Computed values

At the DD-RSH-CAM level, H-type La2Si2O7 (P-1) (+0.8% uniaxial strain along [010]) shows a computed smallest direct gap of 8.582 eV. According to LDA, CaGe8Mg3O20 (Pm, monoclinic) has a computed smallest direct gap of 2.818 eV. According to LDA, ordered CdSe0.5Te0.5 (P3m1, trigonal) (remark: doubtful: the gap is so narrow that the bands may be crossed or inverted) has a computed smallest direct gap of 0.068 eV. According to GW (G₀W₀@r2SCAN), BrCl3O4Pb4Sr2 (P1, triclinic) (under biaxial strain of -3% in the (001) plane, other dimensions fixed) has a computed smallest direct gap of 3.416 eV. At the DD-r2SCANH level, BaO8P2Se (C2/m, monoclinic) (-1.5% (001) biaxial strain) shows a computed smallest direct gap of 5.504 eV. According to GW (G₀W₀@HSE06), Cd2S5TeZn4 (P3, trigonal) (under biaxial strain of -4.5% in the (0001) plane, other dimensions fixed) has a computed smallest direct gap of 3.221 eV. As measured, TiO2 (anatase, I41/amd) has a smallest direct gap of 3.5 eV. At the HSE06 level, TiO2(B) (C2/m) shows a computed smallest direct gap of 4.648 eV. According to LAK, Ag2O3 (Fdd2, orthorhombic) (+2% (100) biaxial strain) has a computed smallest direct gap of 0.846 eV. At the r2SCAN level, AsPO4 (I41/a) (at 6 GPa) shows a computed smallest direct gap of 3.680 eV. At the HSE06+D3(BJ) level, H2O6P2Zr (P-3m1, trigonal) (lattice fixed to that of ZrP2O6F2) shows a computed smallest direct gap of 6.188 eV. At the HSE06 level, Al2S5SeZn3 (R3, rhombohedral) (+2% (0001) biaxial strain) shows a computed smallest direct gap of 3.271 eV, a median energy of the optical transitions of 7.614 eV, an energy relative to the unstrained cell of 4.777 meV/atom and a mean in-plane stress, positive in tension of 1.879 GPa. At the SCAN0 level, AgBa2O6Sb (I4/m, tetragonal) (-2.4% strain applied along the [001] axis) shows a computed smallest direct gap of 3.038 eV. At the HSE06+D3(BJ) level, C7H13ClN2O5 (P2_1/c, monoclinic) (shear strain of +3.6% between the [001] and [010] directions) shows a computed smallest direct gap of 6.342 eV and a shear stress of 0.121 GPa. According to r2SCANh, C10H10Cl2CdN6O2 (P-1, triclinic) (-1.2% (001) biaxial strain) has a computed smallest direct gap of 3.723 eV. At the r2SCAN+D3(BJ) level, n-decane (C10H22) (P = 2 GPa) shows a computed smallest direct gap of 7.372 eV. According to HSE06, Au2Se2Sr (C2/c, monoclinic) has a computed smallest direct gap of 1.276 eV and a hole mass (harmonic mean over directions) of 0.762 m_e.